Calculated properties

According to SevenNet-l3i5 (machine-learned potential), Co5Ge2Si3 [P4/mmm] has a mean atomic volume of 11.5 A^3/atom.